Simulation summary

| compound | case | method | remark | result |
|---|---|---|---|---|
| Ru vacancy on Ru/Si-terminated Pnma Ru2Si(100) | ideal cut, lowest-energy termination | RPBE | not checked against measurements; a lower form of the defect may exist; may depend on the cell's size; may include the magnetism of the slab's underside; uses lower magnetic states in which it wasn't relaxed; this ideal face wouldn't be stable in equilibrium | effective formation energy (against the bulk, stoichiometric crystal at 300 °C) -0.47 eV |
| β-silicon nitride | Sb-for-Si substitution (Sb_{Si}), net spin 1 μB at charge -2 and 0 μB at charge -3 | HISS | it has rearranged away from the named sites | mass-weighted displacement ΔQ between the charge states (-2/-3) 4.21 amu^½ Å; largest displacement of an atom between the charge states (-2/-3) 0.70 Å |
| transition state (TS) for gas-phase formation of W(NHSi(NH2)3)Cl4 and HCl from WCl5 and Si(NH2)4 | doublet path, step 1 of 2; second reactant: a molecular model of an amino group; surface modeled: silicon nitride | ωB97X-V | another of the model's groups binds in the highest saddle, which may lie too low | W-Cl distance (bond that the reaction breaks) 3.88 Å; W-Cl Mayer bond order (bond that the reaction breaks) 0.09; H-N distance (bond that the reaction breaks) 1.05 Å; H-N Mayer bond order (bond that the reaction breaks) 0.80; W-N distance (bond that the reaction forms) 2.26 Å; W-N Mayer bond order (bond that the reaction forms) 0.57 |
| bare MgO(100) | surface Mg atom (bonded to 5 O; 2.2 Å below the adsorbate-free surface's top heavy atom) beside the adsorbed product of the step SiMe3(NMe2) → SiMe3* + NMe2*, coverage 0.71 per nm² | PBEsol ΔSCF on r²SCAN+rVV10 geometries | its lab check passed, but had no case like this; the product may have lower forms | core-level Mg 2p3/2 binding-energy shift (relative to the substrate's own line) 0.42 eV |